crystal; system; theory; remark; min. d(O–Mg), adsorbate O to surface Mg [angstrom]; min. d(C–O), adsorbate C to surface O [angstrom]; largest change in C-O bond length on adsorption [angstrom]; largest change in Mo-C bond length on adsorption [angstrom]
Mo(CO)6 adsorbed on bare MgO(100); coverage 0.71 per nm², intact; r2SCAN+rVV10; a bond of the surface opens; 2.11; 1.24; 0.269; 0.235